Simulation summary

With HSE, we obtain for interstitial fluorine neighboring a vacant gallium site (Fᵢ–Va_Ga) in hexagonal gallium nitride (μ_tot(q = -2) = 0 μB, μ_tot(q = -3) = 1 μB) (remark: a lower electronic state was found; one charge is never the lowest (negative U); such values missed their lab check) a relaxation energy (charge -2, from the geometry of charge -3) of 2.45 eV. Calculations on a vacant oxygen site neighboring gallium at the aluminum position (Va_O–Ga_Al) in corundum (aluminum oxide) (net spin moment: 0 μB for charge +2, 1 μB for charge +1, metastable defect configuration for charge +2) with DD-r2SCAN (remark: one charge is never the lowest (negative U); such values missed their lab check) yield a relaxation energy (charge +2, from the geometry of charge +1) of 1.68 eV, a Huang Rhys factor (charge +2, from the geometry of charge +1) of 38, an effective phonon energy (charge +2, along the +2/+1 configuration coordinate) of 38 meV, a relaxation energy (charge +1, from the geometry of charge +2) of 1.65 eV, a Huang Rhys factor (charge +1, from the geometry of charge +2) of 37 and an effective phonon energy (charge +1, along the +2/+1 configuration coordinate) of 37 meV. With HSE, we obtain for interstitial hydrogen neighboring indium at the hafnium position (Hᵢ–In_Hf) in monoclinic hafnia (μ_tot(q = 0) = 0 μB, μ_tot(q = -1) = 1 μB) (remark: one charge is never the lowest (negative U); such values missed their lab check) a relaxation energy (charge 0, from the geometry of charge -1) of 1.01 eV, a Huang Rhys factor (charge 0, from the geometry of charge -1) of 25, an effective phonon energy (charge 0, along the 0/-1 configuration coordinate) of 33 meV and an effective phonon energy (charge -1, along the 0/-1 configuration coordinate) of 30 meV. Calculations on a vacant silicon site neighboring chlorine at the carbon position (Va_Si–Cl_C) in 4H-silicon carbide (P6₃mc, No. 186) (at the h site of Si and the k site of C, spin moment 1 μB in charge state +2 and 2 μB in charge state +1) with HISS (remark: the spin is unsure; may be a broken-symmetry spin state; such values missed their lab check) yield a relaxation energy (charge +2, from the geometry of charge +1) of 0.46 eV, a Huang Rhys factor (charge +2, from the geometry of charge +1) of 7.1, an effective phonon energy (charge +2, along the +2/+1 configuration coordinate) of 59 meV, a relaxation energy (charge +1, from the geometry of charge +2) of 0.35 eV, a Huang Rhys factor (charge +1, from the geometry of charge +2) of 5.5 and an effective phonon energy (charge +1, along the +2/+1 configuration coordinate) of 55 meV. Calculations on Al on Ge's site in α-quartz GeO2 (P3121) (net spin 2 μB at charge +1 and 1 μB at charge 0, in a metastable form at charge 0) with HISS (remark: such values missed their lab check) yield a relaxation energy (charge +1, from the geometry of charge 0) of 1.32 eV, a Huang Rhys factor (charge +1, from the geometry of charge 0) of 35, an effective phonon energy (charge +1, along the +1/0 configuration coordinate) of 32 meV, a relaxation energy (charge 0, from the geometry of charge +1) of 1.68 eV, a Huang Rhys factor (charge 0, from the geometry of charge +1) of 37 and an effective phonon energy (charge 0, along the +1/0 configuration coordinate) of 41 meV. Calculations on Sb on Ga's site in zinc-blende GaAs (F-43m) (net spin 0 μB at charge +2 and 1 μB at charge +1) with DD-r2SCAN (remark: such values missed their lab check) yield a relaxation energy (charge +2, from the geometry of charge +1) of 0.18 eV, a Huang Rhys factor (charge +2, from the geometry of charge +1) of 9.4, an effective phonon energy (charge +2, along the +2/+1 configuration coordinate) of 19 meV, a relaxation energy (charge +1, from the geometry of charge +2) of 0.18 eV, a Huang Rhys factor (charge +1, from the geometry of charge +2) of 9.5 and an effective phonon energy (charge +1, along the +2/+1 configuration coordinate) of 18 meV. Calculations on silicon at the hafnium position (Si_Hf) in HZO (HfZrO₄) (Pc, No. 7) (net spin moment: 0 μB for charge 0, 1 μB for charge -1, metastable defect configuration for charge 0) with DD-r2SCAN (remark: such values missed their lab check) yield a relaxation energy (charge 0, from the geometry of charge -1) of 2.17 eV, a Huang Rhys factor (charge 0, from the geometry of charge -1) of 47, an effective phonon energy (charge 0, along the 0/-1 configuration coordinate) of 43 meV and an effective phonon energy (charge -1, along the 0/-1 configuration coordinate) of 27 meV. Calculations on C on O's site in wurtzite ZnO (P63mc) (net spin 0 μB at charge +4 and 1 μB at charge +3) with HISS (remark: the same atoms are lower as another defect; one charge is never the lowest (negative U); an unsure charge correction; such values missed their lab check) yield a relaxation energy (charge +4, from the geometry of charge +3) of 1.36 eV, a Huang Rhys factor (charge +4, from the geometry of charge +3) of 72, an effective phonon energy (charge +4, along the +4/+3 configuration coordinate) of 17 meV, an effective phonon energy (charge +3, along the +4/+3 configuration coordinate) of 17 meV and an emission width at 0 K (hole capture at charge +3) of 0.41 eV.